First-principles data

When ZrCo2Ge in Immm is calculated with DFT-PBEsol, the density of states within about 0.4 eV of the Fermi energy is 0.487 states/eV per atom, the spin polarization P close to the Fermi level is -2.64 %, the highest Gamma-point phonon wavenumber of the calculated cell is 250.7 cm^-1 and the largest local magnetic moment (spin contribution) is 1.040 μB.
We ran DFT-HSE06 on AuCuBa2 in P6_3/mmc, hexagonal and found that its density of states within about 0.4 eV of the Fermi energy is 0.613 states/eV per atom, its shear modulus (VRH average) is 7.97 GPa, its Young's modulus E in the Hill approximation is 20.84 GPa, its elastic constant C11 is 42.28 GPa, its elastic constant C12 is 18.35 GPa and its elastic constant C13 is 7.87 GPa.
We ran HSE12s on RbFrSe2S2 in C2/m, monoclinic and found that its density of states within about 0.4 eV of the Fermi energy is 0.296 states/eV per atom.
We ran DFT-PBEsol on PtSi2 in Cmce and found that its density of states within about 0.4 eV of the Fermi energy is 0.295 states/eV per atom.
We ran DFT-PBEsol on SnGeSi4 in P3m1, trigonal (under uniaxial strain of -0.8% in the [0001] direction) and found that its density of states within about 0.4 eV of the Fermi energy is 0.097 states/eV per atom, its strain energy Es is 0.657 meV per atom and its uniaxial normal stress (compression negative) is -1.179 GPa.
We ran vdW-DF-C09 on Sn8Co3Fe in P422, tetragonal and found that its density of states within about 0.4 eV of the Fermi energy is 0.735 states/eV per atom.
We ran WC on Y4LaSi2O12 in C2/m, monoclinic and found that its density of states within about 0.4 eV of the Fermi energy is 0.561 states/eV per atom.
We ran HSE12s on In2AlCo3Ir3Sc3 in Imm2, orthorhombic and found that its density of states within about 0.4 eV of the Fermi energy is 0.223 states/eV per atom and its ScIrCoAl–ScIrCoIn mixing energy (F-43m endmembers as reference) is 2.136 meV per atom.
We ran WC on YNb2Ru3 in P4/mmm and found that its density of states within about 0.4 eV of the Fermi energy is 0.838 states/eV per atom.
We ran r2SCAN+rVV10 on Pd3NiRu4P4 in P-43m, cubic (remark: doubtful) and found that its density of states within about 0.4 eV of the Fermi energy is 0.496 states/eV per atom.
We ran DFT-HSE06 on Cu5Sn in C2/m and found that its density of states within about 0.4 eV of the Fermi energy is 0.231 states/eV per atom.
When W2SeO5 in I4/mmm, tetragonal is calculated with DFT-HSE06, the density of states within about 0.4 eV of the Fermi energy is 0.273 states/eV per atom, the shear modulus (VRH average) is 104.7 GPa, the Young's modulus E in the Hill approximation is 270.2 GPa, the highest Gamma-point phonon wavenumber of the calculated cell is 866.0 cm^-1, the Poisson's ratio (Hill) is 0.290 and the polycrystalline longitudinal sound velocity is 7.081 km/s.